aqueous-phase Si–O bond scission in the SiO2 cluster model Si(OH)3-OSiH3 by HF in the presence of H3PO4 (with 3 extra water molecules treated explicitly, 1 mol L⁻¹ preassembled etchant, via an associative pathway) was studied in LC-ωPBE-D3(BJ)/SMD//B3LYP-D4 (remark: this method missed its lab check; in ωB97M-V/SMD it lies below a neighboring minimum, so is no barrier from that side), where its free energy of the hydrogen-transfer transition state TS2 with respect to the isolated reactants at 25 °C equals 39.0 kJ/mol and its free energy of the third transition state (Si-O bond breaking) with respect to the isolated reactants at 25 °C equals 40.3 kJ/mol.

Within ωB97M-V/C-PCM//B3LYP-D4, the O–O-preserving pathway for Hf–N cleavage by H2O2(aq) in a Hf(OH)3-NHHf(OH)3 cluster representing the oxidized surface of hafnium nitride (3 additional explicit waters, etchant concentration 1 mol/L, via initial coordination of the entering group to the metal) (remark: this method missed its lab check; in ωB97M-V/SMD it lies below a neighboring minimum, so is no barrier from that side; includes the metal's uptake of water; the metal may hold too few waters; forms with a further bridge, which can be much lower, were left out) is found to have a ΔG(TS2, Hf–O formation + H transfer) vs. separated reactants at 25 °C of -196.2 kJ/mol.

the wet-chemical oxidation of the Si-C bond in a SiOCH low-k dielectric (SiF3-CH3 cluster) by aqueous H2O2 (multistep oxidation in 1 M etchant with 3 extra explicit solvent waters) was studied in ωB97M-V/C-PCM//B3LYP-D4 (remark: this method missed its lab check; probably too high, as this functional overestimates saddles with a long O-O bond), where its Gibbs energy of the second transition state relative to the separated reactants (C-O forms, Si-C breaks and O-O breaks, 25 °C) equals 142.0 kJ/mol.

Within LC-ωPBE-D3(BJ)/SMD//B3LYP-D4, hydrolytic Si–N scission by H3O⁺(aq) in SiH(NH2)2-NHSiH3 (H-rich nitride/polysilazane cluster model) (3 added explicit waters, c(etchant) = 1 mol/L, along the associative path) (remark: this method missed its lab check; in ωB97M-V/SMD it lies below a neighboring minimum, so is no barrier from that side) is found to have a free energy of the hydrogen-transfer transition state TS2 with respect to the isolated reactants at 25 °C of -22.4 kJ/mol and a TS3 Gibbs energy vs. free reactants (2 H transfers, 25 °C) of -14.8 kJ/mol.

Within ωB97M-V/C-PCM//B3LYP-D4, the aqueous cleavage of the Si-N bond of Si(OPO(OH)2)(OH)2-NHSiH3 (a cluster model of nitride in phosphoric acid) by water (helped by H3PO4) (3 added explicit waters, c(etchant) = 1 mol/L, along the associative path) (remark: this method missed its lab check; in ωB97M-V/SMD it lies below a neighboring minimum, so is no barrier from that side) is found to have a free energy of the hydrogen-transfer transition state TS2 with respect to the isolated reactants at 25 °C of -2.3 kJ/mol.

the aqueous cleavage of the Si-As bond of SiH2(OH)-AsH2 (a cluster model of arsenic-doped silicon) by water (neat H₂O, direct path not via an adduct, 3 added explicit H₂O) was studied in ωB97M-V/SMD//B3LYP-D4 (remark: this method missed its lab check; in ωB97M-V/SMD it lies below a neighboring minimum, so is no barrier from that side), where its free energy of the hydrogen-transfer transition state TS2 with respect to the isolated reactants at 25 °C equals 47.1 kJ/mol.

Si–H bond oxidation in SiH2F-H by aqueous HO2⁻ (multistep oxidation in 1 M etchant with 3 extra explicit solvent waters) was studied in ωB97M-V/C-PCM//B3LYP-D4 (remark: this method missed its lab check; probably too high, as this functional overestimates saddles with a long O-O bond), where its G(TS2) − G(separated reactants) for H–O bond making, Si–H and O–O bond breaking and H transfer at 25 °C equals 32.5 kJ/mol.

aqueous Si-O scission with HF as the etching species (Si(OSiH3)F2-OSiH3 cluster for SiO2) (2 added explicit waters, c(etchant) = 1 mol/L, along the associative path) was studied in LC-ωPBE-D3(BJ)/SMD//B3LYP-D4 (remark: this method missed its lab check; in ωB97M-V/SMD it lies below a neighboring minimum, so is no barrier from that side), where its free energy of the hydrogen-transfer transition state TS2 with respect to the isolated reactants at 25 °C equals 36.6 kJ/mol and its free energy of the third transition state (Si-O bond breaking) with respect to the isolated reactants at 25 °C equals 46.4 kJ/mol.

Within LC-ωPBE-D3(BJ)/SMD//B3LYP-D4, the aqueous cleavage of the Si-Si bond of SiH2(OH)-SiH2PH2 (a cluster model of phosphorus-doped silicon) by OH⁻ (3 further explicit waters, etchant at 1 mol/L, associative path) (remark: this method missed its lab check; in ωB97M-V/SMD it lies below a neighboring minimum, so is no barrier from that side) is found to have a ΔG(TS2, Si–Si cleavage) vs. separated reactants at 25 °C of 31.3 kJ/mol.

the aqueous cleavage of the Al-O bond of [Al(OH)3-OSi(OH)3]⁻ (a cluster model of a silicate of Al) by HF with H3O⁺ (via initial addition of the incoming ligand to the metal, 1 M etchant as a preformed complex, 3 added explicit waters) was studied in ωB97M-V/SMD//B3LYP-D4 (remark: this method missed its lab check; in ωB97M-V/SMD it lies below a neighboring minimum, so is no barrier from that side; includes the metal's uptake of water; the metal may hold too few waters; forms with a further bridge, which can be much lower, were left out), where its free energy of the hydrogen-transfer transition state TS2 with respect to the isolated reactants at 25 °C equals -52.0 kJ/mol.

Within LC-ωPBE-D3(BJ)/SMD//B3LYP-D4, the aqueous cleavage of the Si-O bond of Si(OSiH3)2F-OSiH3 (a cluster model of SiO2) by HF with H3PO4 (3 further explicit waters, etchant at 1 mol/L, its parts already together, associative path) (remark: this method missed its lab check; in ωB97M-V/SMD it lies below a neighboring minimum, so is no barrier from that side) is found to have a free energy of the hydrogen-transfer transition state TS2 with respect to the isolated reactants at 25 °C of 45.2 kJ/mol.

Within PBE0-D3(BJ)/SMD//B3LYP-D4, the aqueous cleavage of the Si-N bond of Si(NH2)3-NHSiH3 (a cluster model of silicon nitride) by water (helped by acetic acid) (3 further explicit waters, etchant at 1 mol/L, associative path) (remark: this method missed its lab check; in ωB97M-V/SMD it lies below a neighboring minimum, so is no barrier from that side) is found to have a free energy of the hydrogen-transfer transition state TS2 with respect to the isolated reactants at 25 °C of -12.5 kJ/mol.

Within ωB97M-V/C-PCM//B3LYP-D4, Si–O bond cleavage by HCl in the low-k organosilicate cluster model Si(CH3)(OH)2-OSiH3 in aqueous solution (with 3 extra water molecules treated explicitly, 1 mol L⁻¹ preassembled etchant, via an associative pathway) (remark: this method missed its lab check; in ωB97M-V/SMD it lies below a neighboring minimum, so is no barrier from that side) is found to have a Gibbs energy of the Si–O cleavage transition state (TS2) at 25 °C measured from the reactants at infinite separation of 80.1 kJ/mol.

Within PBE0-D3(BJ)/SMD//B3LYP-D4, aqueous Si-O scission with H2SO4 as the etching species (Si(OSiH3)2F-OSiH3 cluster for SiO2) (with 3 extra water molecules treated explicitly, 1 mol L⁻¹ preassembled etchant, via an associative pathway) (remark: this method missed its lab check; in ωB97M-V/SMD it lies below a neighboring minimum, so is no barrier from that side) is found to have a free energy of the hydrogen-transfer transition state TS2 with respect to the isolated reactants at 25 °C of 73.4 kJ/mol and a free energy of the third transition state (Si-O bond breaking) with respect to the isolated reactants at 25 °C of 75.7 kJ/mol.

aqueous B-O scission with HF as the etching species (B(OH)2-OB(OH)2 cluster for B2O3) (3 added explicit waters, c(etchant) = 1 mol/L, along the associative path) was studied in PBE0-D3(BJ)/SMD//B3LYP-D4 (remark: this method missed its lab check; in ωB97M-V/SMD it lies below a neighboring minimum, so is no barrier from that side), where its free energy of the hydrogen-transfer transition state TS2 with respect to the isolated reactants at 25 °C equals 26.5 kJ/mol.

Within PBE0-D3(BJ)/SMD//B3LYP-D4, the aqueous cleavage of the In-P bond of In(OH)2(H2O)-PH2 (a cluster model of InP) by HF (3 further explicit waters, etchant at 1 mol/L, a path on which the metal first binds the new group) (remark: this method missed its lab check; no saddle was found, so a constrained structure stands in for it; includes the metal's uptake of water; the metal may hold too few waters) is found to have a free energy of the second transition state (formation of the In–F bond) relative to the isolated reactants at 25 °C of 44.1 kJ/mol.

the aqueous cleavage of the Si-Si bond of SiF-Si at a corner of a ten-atom cage cut from silicon and capped with H, as on a (111) face (a cluster model of silicon) by F⁻ (3 added explicit waters, c(etchant) = 1 mol/L, along the associative path) was studied in PBE0-D3(BJ)/SMD//B3LYP-D4 (remark: this method missed its lab check; no saddle was found, so a constrained structure stands in for it), where its ΔG(TS2, Si–Si cleavage) vs. separated reactants at 25 °C equals 78.6 kJ/mol and its ΔG‡ for Si-O bond formation via TS3 measured from the separated reactants at 25 °C equals 86.9 kJ/mol.

the aqueous cleavage of the Ge-S bond of Ge(OH)3-SGeH3 (a cluster model of sulfur-passivated germanium) by HCl (with 3 extra water molecules treated explicitly, 1 mol L⁻¹ preassembled etchant, via an associative pathway) was studied in PBE0-D3(BJ)/SMD//B3LYP-D4 (remark: this method missed its lab check; in ωB97M-V/SMD it lies below a neighboring minimum, so is no barrier from that side), where its Gibbs energy of the Ge–S cleavage transition state (TS2) at 25 °C measured from the reactants at infinite separation equals 73.4 kJ/mol.

Within ωB97M-V/SMD//B3LYP-D4, aqueous-phase acidic hydrolysis of the silicon–nitrogen bond by H3O⁺ in silicon nitride modeled as the Si(NHSiH3)F2-NHSiH3 cluster (3 added explicit waters, c(etchant) = 1 mol/L, along the associative path) (remark: this method missed its lab check; in ωB97M-V/SMD it lies below a neighboring minimum, so is no barrier from that side) is found to have a free energy of the hydrogen-transfer transition state TS2 with respect to the isolated reactants at 25 °C of 19.7 kJ/mol.

the cleavage by aqueous HF of the Si–N bond of Si(NH2)2-NH in cyclic Si(NH2)2NH(SiH2NH)3, a cluster model for silicon nitride (3 added explicit waters, c(etchant) = 1 mol/L, along the associative path) was studied in ωB97M-V/SMD//B3LYP-D4 (remark: this method missed its lab check; in ωB97M-V/SMD it lies below a neighboring minimum, so is no barrier from that side), where its relative Gibbs energy of TS2 (2 H transfers, 25 °C, separated reactants = 0) equals 9.1 kJ/mol and its Gibbs free energy change at 25 °C on going from the separated reactants to transition state 4 (breaking of the Si-N bond) equals 3.4 kJ/mol.

Within r2SCAN-D4/SMD//B3LYP-D4, the aqueous cleavage of the Si-O bond of SiF2-O in the ring SiF2O(SiH2O)4 (a cluster model of SiO2) by H3PO4 (3 added explicit waters, c(etchant) = 1 mol/L, along the associative path) (remark: this method missed its lab check; in ωB97M-V/SMD it lies below a neighboring minimum, so is no barrier from that side) is found to have a free energy of the hydrogen-transfer transition state TS2 with respect to the isolated reactants at 25 °C of 32.1 kJ/mol.

the aqueous cleavage of the Si-O bond of Si(C3H7)(OH)2-OSiH3 (a cluster model of a low-k film or a silane's monolayer) by HF (3 added explicit waters, c(etchant) = 1 mol/L, along the associative path) was studied in PBE0-D3(BJ)/SMD//B3LYP-D4 (remark: this method missed its lab check; in ωB97M-V/SMD it lies below a neighboring minimum, so is no barrier from that side), where its free energy of the hydrogen-transfer transition state TS2 with respect to the isolated reactants at 25 °C equals 52.6 kJ/mol and its free energy of the third transition state (Si-O bond breaking) with respect to the isolated reactants at 25 °C equals 52.9 kJ/mol.

the aqueous cleavage of the Si-O bond of SiF3-OSO2OH (a cluster model of SiO2 in sulfuric acid) by acid hydrolysis with H3O⁺ (3 further explicit waters, etchant at 1 mol/L, associative path) was studied in PBE0-D3(BJ)/SMD//B3LYP-D4 (remark: this method missed its lab check; no saddle was found, so a constrained structure stands in for it; probably too high, as the hydronium must stay beside the bond), where its free energy of the second transition state (formation of the Si–O bond) relative to the isolated reactants at 25 °C equals 19.9 kJ/mol.

Within PBE0-D3(BJ)/SMD//B3LYP-D4, the aqueous-phase reaction of HF with Si(SiH3)2F-SiH3 (Si cluster model) that breaks the Si-Si bond (3 added explicit waters, c(etchant) = 1 mol/L, along the associative path) (remark: this method missed its lab check; the vibrations don't confirm a saddle) is found to have a relative Gibbs free energy of transition state 2 at 25 °C (Si–Si bond cleavage and H transfer, separated reactants taken as zero) of 95.5 kJ/mol.

Within ωB97M-V/SMD//B3LYP-D4, aqueous Si-Ge scission with HF as the etching species (SiH(SiH3)2-GeH3 cluster for SiGe) (3 added explicit waters, c(etchant) = 1 mol/L, along the associative path) (remark: this method missed its lab check; no saddle was found, so a constrained structure stands in for it; in ωB97M-V/SMD it lies below a neighboring minimum, so is no barrier from that side) is found to have a Gibbs energy of the Si–Ge cleavage transition state (TS2) at 25 °C measured from the reactants at infinite separation of 102.8 kJ/mol.

Within PBE0-D3(BJ)/SMD//B3LYP-D4, the aqueous cleavage of the Sn-O bond of Sn(CH3)(OH)2-OSn(OH)2CH3 (a cluster model of a tin-oxo resist) by H2PO4⁻ (3 additional explicit waters, etchant concentration 1 mol/L, via initial coordination of the entering group to the metal) (remark: this method missed its lab check; in ωB97M-V/SMD it lies below a neighboring minimum, so is no barrier from that side; includes the metal's uptake of water; the metal may hold too few waters; forms with a further bridge, which can be much lower, were left out) is found to have a free energy of the hydrogen-transfer transition state TS2 with respect to the isolated reactants at 25 °C of -37.0 kJ/mol.

GeH3–SiH3 + H2O (aqueous Ge–Si cleavage, SiGe cluster model) (neat H₂O, direct path not via an adduct, 3 added explicit H₂O) was studied in ωB97M-V/C-PCM//B3LYP-D4 (remark: this method missed its lab check; in ωB97M-V/SMD it lies below a neighboring minimum, so is no barrier from that side), where its relative Gibbs energy of TS2 (2 H transfers, 25 °C, separated reactants = 0) equals 188.5 kJ/mol.

the aqueous cleavage of the Si-N bond of Si(NH2)2(OH)-NHSiH3 (a cluster model of silicon nitride) by NH2OH (by its O) (3 added explicit waters, c(etchant) = 1 mol/L, along the associative path) was studied in LC-ωPBE-D3(BJ)/SMD//B3LYP-D4 (remark: this method missed its lab check; in ωB97M-V/SMD it lies below a neighboring minimum, so is no barrier from that side), where its free energy of the hydrogen-transfer transition state TS2 with respect to the isolated reactants at 25 °C equals 9.9 kJ/mol.

Within ωB97M-V/C-PCM//B3LYP-D4, the aqueous cleavage of the Ga-As bond of Ga(OH)2(H2O)-AsH2 (a cluster model of GaAs) by OH⁻ (no further explicit waters, etchant at 1 mol/L, hydrolysis) (remark: this method missed its lab check; in ωB97M-V/SMD it lies below a neighboring minimum, so is no barrier from that side; includes the metal's uptake of water; the metal may hold too few waters; with so few waters the separated reactants lie too high, so the etchant seems too reactive) is found to have a free energy of the hydrogen-transfer transition state TS2 with respect to the isolated reactants at 25 °C of -61.3 kJ/mol.

the cleavage of the Si-N bond in Si(NH2)3-N(SiH3)2 (Si3N4 cluster model) by aqueous HF in the presence of acetic acid (with 3 extra water molecules treated explicitly, 1 mol L⁻¹ preassembled etchant, via an associative pathway) was studied in LC-ωPBE-D3(BJ)/SMD//B3LYP-D4 (remark: this method missed its lab check; in ωB97M-V/SMD it lies below a neighboring minimum, so is no barrier from that side), where its free energy of the hydrogen-transfer transition state TS2 with respect to the isolated reactants at 25 °C equals -53.2 kJ/mol and its free energy of the H-transfer transition state TS4 relative to the isolated reactants at 25 °C equals -63.8 kJ/mol.

the aqueous cleavage of the Si-O bond of Si(CH3)(OH)2-OSiH3 (a cluster model of a low-k organosilicate) by HF with H3PO4 (3 further explicit waters, etchant at 1 mol/L, its parts already together, associative path) was studied in PBE0-D3(BJ)/SMD//B3LYP-D4 (remark: this method missed its lab check; in ωB97M-V/SMD it lies below a neighboring minimum, so is no barrier from that side), where its free energy of the hydrogen-transfer transition state TS2 with respect to the isolated reactants at 25 °C equals 53.1 kJ/mol and its free energy of the third transition state (Si-O bond breaking) with respect to the isolated reactants at 25 °C equals 58.6 kJ/mol.

aqueous-phase Si–O bond scission in the SiO2 model cluster Si(OSiH3)F2-OSiH3 by H2O with the assistance of H2PO4⁻ (3 added explicit waters, c(etchant) = 1 mol/L, along the associative path) was studied in PBE0-D3(BJ)/SMD//B3LYP-D4 (remark: this method missed its lab check; in ωB97M-V/SMD it lies below a neighboring minimum, so is no barrier from that side), where its free energy of the hydrogen-transfer transition state TS2 with respect to the isolated reactants at 25 °C equals 19.4 kJ/mol and its Gibbs free energy of TS3 (H transfer) relative to the separated reactants at 25 °C equals 28.8 kJ/mol.